First-principles data

Formula	Space group	Method	Remark	Result
Bi2CuO4	I4cm	r2SCAN	-	sizes of spin moments (with spin-orbit coupling, Cu) 0.59 μB
Sc6CN2	C2/m, no. 12	r2SCAN	-	absorption of a small sphere in water (400 to 700 nm) 23 μm²/μm³; absorption of a small sphere in water (700 to 1350 nm) 8.3 μm²/μm³
NbH	Cccm, no. 66	r2SCAN	-	states at the Fermi level per eV per atom of its element (Nb 4d) 0.45; states at the Fermi level per eV per atom of its element (H 1s) 0.002
Heusler InCu2Sm	-	r2SCAN	-	unscreened plasma energy of free electrons 4.66 eV; lowest plasmon 12.61 eV; sunlight absorbed by an opaque piece 46 %; daylight through a 10 nm film 24 %; mean interband ε2 from 800 to 2500 nm 24
francisite-type ErCu3O8Se2Cl	-	HSE06	4f moments left out	sizes of the largest moments within atomic spheres (Cu) 0.74 μB; sizes of the largest moments within atomic spheres (O) 0.20 μB
Ni3Fe	Pmmn, no. 59	r2SCAN	-	elastic constant (C44) 90.2 GPa; elastic constant (C55) 81.4 GPa; elastic constant (C66) 88.5 GPa
In4Ag8Ca	I4/mmm, no. 139	r2SCAN	-	states at the Fermi level per eV per atom of its element (Ca 3d) 0.48; states at the Fermi level per eV per atom of its element (Ag 4d) 0.045; states at the Fermi level per eV per atom of its element (In 5s) 0.081; states at the Fermi level per eV per atom of its element (In 5p) 0.44
Ir3MnY2	R-3m, no. 166	r2SCAN	-	mean Bader basin volume (Y) 14.2 Å³; mean Bader basin volume (Mn) 12.2 Å³; mean Bader basin volume (Ir) 22.0 Å³
AuPdTa3	I4mm, no. 107	r2SCAN	-	wavelength (dip in reflectance) 500 nm; reflectance (dip in reflectance) 50 %
GaCdTlF6	Imma, no. 74	r2SCAN	-	hole mass (along a) 2.3 m_e; hole mass (along b) 7.9 m_e; hole mass (along c) 31 m_e
SrLaAgS3	C2/m	r²SCAN+rVV10	-	shear modulus 27.5 GPa; Young's modulus 71.4 GPa; Poisson ratio 0.30; density 4.81 g/cm³; hydrostatic bulk modulus 58.1 GPa; universal anisotropy index 0.31
La2PH3	P-3m1	r2SCAN	-	formation energy -1.10 eV per atom
Fe2LaCaGe4	P1, no. 1	r2SCAN	-	states at the Fermi level 0.44 per eV per atom
Rh2Ru3V3	Pmmm, no. 47	r2SCAN	-	magnetisation 0.081 T; spin polarisation at Fermi level 22 %
Ni2Ac2Br	R-3m, no. 166	r²SCAN+rVV10	-	states at Fermi level with spin-orbit coupling 0.73 per eV per atom
Ga2Au2Cu5	P-1, no. 2	r2SCAN	-	unscreened plasma energy of free electrons 5.63 eV; least unscreened plasma energy over polarisations 5.04 eV; lowest plasmon 12.55 eV; plasmonic quality −ε1/ε2 at 633 nm 0.72; sunlight absorbed by an opaque piece 28 %; daylight through a 10 nm film 25 %
ScRuPdIn	F-43m	r2SCAN	-	mean Bader basin volume (Sc) 10.1 Å³; mean Bader basin volume (Ru) 20.6 Å³; mean Bader basin volume (Pd) 19.6 Å³; mean Bader basin volume (In) 16.5 Å³
Pu2TeF4	R-3m	r2SCAN	-	volume 17.1 Å³ per atom
Zn3Au3Ti2	R3m, no. 160	r2SCAN	-	wavelength (dip in reflectance) 480 nm; reflectance (dip in reflectance) 39 %
Ga4Zr5	P63/mcm, no. 193	r2SCAN	-	net magnetic moment 0.00 μB per atom
Cu3AgF6	C2/m, no. 12	r2SCAN	-	net magnetic moment 0.20 μB per atom
Ga3RuMg2	R-3m, no. 166	r2SCAN	metallic, and in good metals electrons carry most of the heat	electronic thermal conductivity by Wiedemann Franz at 300 K 24 W/(m K); bulk over shear modulus 1.67; longitudinal sound speed 5.57 km/s; transverse sound speed 3.22 km/s; mean sound speed 3.57 km/s; Debye temperature 419 K; minimum lattice thermal conductivity 1.0 W/(m K)
TaPt8Al2	C2/m	r2SCAN	-	resistivity times mean free path along worst axis 27.9 ×10⁻¹⁶ Ω m²
ZnCoSb	F-43m, no. 216	r2SCAN	-	bulk modulus 121 GPa
Ce3Ba2O8	C2/m, no. 12	HSE06	-	calculated least direct gap 4.32 eV; calculated band gap with spin-orbit coupling 4.16 eV; calculated least direct gap with spin-orbit coupling 4.18 eV
BiMnIn2S6	P21/m	r²SCAN+rVV10	-	shear modulus 18.1 GPa; Young's modulus 46.5 GPa; Poisson ratio 0.29; density 4.69 g/cm³; hydrostatic bulk modulus 35.6 GPa; universal anisotropy index 0.99
Pb3Au	I-42m, no. 121	r2SCAN	-	states at Fermi level with spin-orbit coupling 0.45 per eV per atom
Ga2Mg2Te2S3	P-3m1, no. 164	r²SCAN+rVV10	-	mean Bader charge (Mg) 1.71 e; mean Bader charge (Ga) 0.89 e; mean Bader charge (Te) -0.49 e; mean Bader charge (S) -1.41 e
Mg4IrCu3	P4/mmm	r2SCAN	-	states at Fermi level with spin-orbit coupling 0.37 per eV per atom; cohesive energy with spin-orbit coupling 3.26 eV/atom
ordered Mg0.5Hg0.5Se	R3m, no. 160	GW (G0W0 from r²SCAN)	-	calculated band gap 1.31 eV
Na2AgHgCl5	Cmc21	r²SCAN+rVV10	-	volume 24.1 Å³ per atom
MnKP	P4/nmm, no. 129	r2SCAN	-	electrons per atom (filled shells, K 3p) 6.0; band centre from the valence band top (filled shells, K 3p) -15.02 eV; electrons per atom (filled shells, Mn 3d) 5.5; band centre from the valence band top (filled shells, Mn 3d) -2.87 eV; electrons per atom (filled shells, P 3p) 4.6; band centre from the valence band top (filled shells, P 3p) -2.49 eV